DFT results

At the r2SCAN+D4 level, the pyrite NaO2 (110) surface (d_slab = 7.7 Å) shows an ionization energy of 4.07 eV. According to PBEsol, the Co4ZnAl5 (110) surface (space group P4/mmm) (d_slab = 6.0 Å) has a surface energy of 2.02 J/m². At the LDA level, the CeIr2Sn2 (100) surface (space group P4/nmm) (d_slab = 8.8 Å) (remark: doubtful: it includes the strain energy of another functional's geometry) shows a surface energy of 1.10 J/m². At the HSE06 level, ordered In0.75Al0.25P0.5As0.5 (space group P3m1) shows a calculated widest gap near the Fermi level of 1.172 eV and a calculated gap between filled and empty levels of 1.172 eV. At the AM05 level, Ga substituting for Ti in CaTi2O4 (space group Cmcm) (1 in 12) (remark: doubtful: it includes the strain energy of another functional's geometry) shows a substitution energy of 3.18 eV. According to SevenNet-0 (machine-learned potential), the TaNb6 (100) surface (space group I4/mmm) (d_slab = 8.2 Å) has a surface energy of 2.63 J/m². At the PBEsol level, Te substituting for Se (site 2 of 3) in HfSn3S5Se3 (space group Cm) (1 in 6) shows a substitution energy of 0.46 eV. According to MS-B86bl, Hf2Ta5NbC8 (space group R3m) (remark: doubtful: it includes the strain energy of another functional's geometry) has a formation energy of -0.71 eV per atom. At the rev-vdW-DF2 level, Sc2Te5S (space group Cm) shows a formation energy of -0.78 eV per atom. According to N12-SX, the 2H-CuAlO2 (10-10) surface (space group P63/mmc) (d_slab = 12.3 Å) has an ionization energy of 5.20 eV. According to r2SCAN, C substituting for O (next to 2 Ga and 1 Ir) in IrGaO4 (space group I41md) (6.25% C) has a density of states within about 0.4 eV of the Fermi level of 0.351 states/eV per atom. According to r2SCAN, the IrCo2Al (110) surface (space group P4/mmm) (d_slab = 5.5 Å) has a magnetic moment of 1.07 μB per atom. According to MS-PBEl, an Au substitutional on Pd (12-fold site) in PdNi2Ge2 (space group P1) (1/6 substitution) (remark: doubtful: it includes the strain energy of another functional's geometry) has a substitution energy of 1.02 eV. At the SevenNet-l3i5 (machine-learned potential) level, Ta2Nb2Ru (space group I4/mmm) shows an elastic constant C44 of 28.40 GPa, a Poisson's ratio (Hill average) of 0.435, a longitudinal speed of sound in a polycrystal of 4.613 km/s, a transverse speed of sound in a polycrystal of 1.559 km/s and an elastic Debye temperature of 204.2 K. According to r2SCAN+D4, BaSeS (space group Cmcm) has a calculated widest gap near the Fermi level of 1.317 eV and a calculated gap between filled and empty levels of 1.317 eV. At the HISS level, the ordered ZnSe0.2Te0.8 (100) surface (space group I-4m2) (d_slab = 4.2 Å) shows an electron affinity of 3.00 eV. At the AM05 level, a (111)-oriented slab of YSn3 (approximately 11 Å thick, with Ga on the outermost Sn sites) (remark: doubtful) shows a density of states within about 0.2 eV of the Fermi level of 0.507 states/eV per atom. At the r2SCAN level, BaAuAl2Ge (space group I4mm) shows a density of states within about 0.2 eV of the Fermi level of 0.276 states/eV per atom. At the PET-OMat-S (machine-learned potential) level, the Ti2V2W3 (10-11) surface (space group R-3m) (d_slab = 3.7 Å) shows a surface energy of 2.48 J/m². According to r2SCAN, a Nb substitutional on vanadium (8-fold site) in V3Mn4Si (space group R-3m) (1/12 substitution) (remark: doubtful) has a substitution energy of 1.02 eV. According to HSE06, the SrNi2Si2 (101) surface (space group I4/mmm) (d_slab = 11.2 Å) (remark: doubtful: it includes the strain energy of another functional's geometry) has a surface energy of 1.13 J/m². According to vdW-DF3-opt1, an Ag substitutional on Rh in RhPtGe2 (space group Pmn21) (1/8 substitution) (remark: doubtful: it includes the strain energy of another functional's geometry) has a substitution energy of 1.65 eV. According to HSE06, a neutral Ge vacancy defect (next to 3 Si and 1 Sn) in GeSiCSn (space group Pm) (simulation box of 32 atoms) has a density of states within about 0.4 eV of the Fermi level of 0.092 states/eV per atom. According to PBEsol, a neutral Cu-on-B antisite in CuB2SnO6 (space group P-1) (30-site supercell, all Δμ = 0 relative to the elemental phases) has a formation energy of 6.78 eV.